## amorphous SiO2 with a surface OH density of 4.1 nm⁻², band of the antisymmetric C-H stretch of CH3 bonded to C (4 modes per cell) at the reacting site after the step O-H* + O-Hf(NEtMe)3* → (O)2Hf(NEtMe)2* + HNEtMe (earlier: Hf(NEtMe)4 binds at O-H and loses NEtMe as HNEtMe), 1.5 nm² cell
r2SCAN+rVV10 results
remark: not checked against measurements; one small patch, and a learned potential made the glass; the product may have lower forms
IR intensity per cell from the dynamic dipole normal to the surface: 33 km/mol

## Si(100)-(2×1) with the dangling bond of each dimer atom saturated by H, band of the umbrella of CH3 bonded to C (one mode per cell) at the reacting site after the step Si-H* + Si(nPr)(OMe)3 → Si-Si(nPr)(OMe)2* + MeOH, 1.2 nm² cell
PBEsol results
remark: not checked against measurements; the product may have lower forms; rough, from few k-points
total in-plane IR intensity per cell (both components added): 4.3 km/mol